DFT results

crystal	case	method	remark	thermochemical threshold energy at 0 K [eV]
gas-phase dissociative ionization e⁻ + ZnMe(NHMe) → Zn(NHMe) + CH3⁺ + 2 e⁻	-	r2SCAN-D4//ωB97X-D3(BJ)	not checked against measurements	13.16
the gas-phase dissociative electron attachment e⁻ + C5F10O → CF3C(O)C(CF3)2⁻ + F	parent molecule: perfluoro(3-methyl-2-butanone)	PBE0-D3(BJ)//ωB97X-D3(BJ)	not checked against measurements	0.25
gas-phase dissociative electron attachment e⁻ + ZrCp(NMe2)2 → Zr(NMe2)2 + Cp⁻	-	B2GP-PLYP-D3(BJ)//ωB97X-D3(BJ)	not checked against measurements; a ground state's spin is unsure	2.81
the gas-phase dissociative ionization e⁻ + NiH(acac) → NiH⁺ + acac + 2 e⁻	acac: acetylacetonato	B2GP-PLYP-D3(BJ)//ωB97X-D3(BJ)	not checked against measurements	12.17
gas-phase dissociative ionization e⁻ + AlMe(OSiH3) → AlMe⁺ + SiH3O + 2 e⁻	-	r2SCAN-D4//ωB97X-D3(BJ)	not checked against measurements	11.95
reaction CF<sub>3</sub>OH(g) + e⁻ → CF<sub>3</sub>(g) + OH⁺(g) + 2e⁻	parent molecule: trifluoromethanol	CCSD(T)//ωB97X-D3(BJ)	-	17.80
gas-phase dissociative ionization e⁻ + Mo(NtBu)(OH) → Mo(NtBu)⁺ + OH + 2 e⁻	-	B2GP-PLYP-D3(BJ)//ωB97X-D3(BJ)	not checked against measurements; spin-contaminated	11.12
the gas-phase dissociative electron attachment e⁻ + RhH(CO)2 → RhH(CO)⁻ + CO	-	ωB97M-V//ωB97X-D3(BJ)	not checked against measurements	0.25